DFT results

## gaseous MoCl5(OiPr)
PBE0-D3(BJ) results
dipole moment: 5.15 D
energy of the highest occupied molecular orbital: -8.56 eV
computed HOMO–LUMO gap: 3.27 eV
E$_{ZPE}$: 276.4 kJ/mol
molar entropy under standard conditions of pressure, 298 K: 515 J/(mol K)
harmonic ν̃ of the most intense IR band: 380 cm^-1

## gaseous SbFCl2
PBE0-D3(BJ) results
dipole moment: 2.89 D
energy of the highest occupied molecular orbital: -8.85 eV
computed HOMO–LUMO gap: 6.84 eV
E$_{ZPE}$: 11.1 kJ/mol
molar entropy under standard conditions of pressure, 298 K: 336 J/(mol K)
harmonic ν̃ of the most intense IR band: 367 cm^-1

## free pair of neutral argon and lanthanum atoms, lowest electronic state found, positive when La carries the partial positive charge
scalar-relativistic r2SCAN results
dipole moment at a separation of 1.2 Å: 3.95 D
dipole moment at a separation of 1.3 Å: 1.41 D
dipole moment at a separation of 1.4 Å: -0.84 D
dipole moment at a separation of 1.5 Å: -1.00 D
dipole moment at a separation of 1.6 Å: -0.29 D
dipole moment at a separation of 1.8 Å: -0.01 D

## gaseous PO(OH)2, name: dihydroxooxophosphorus
ωB97M-V without VV10//ωB97X-D3(BJ) results
dipole moment: 1.21 D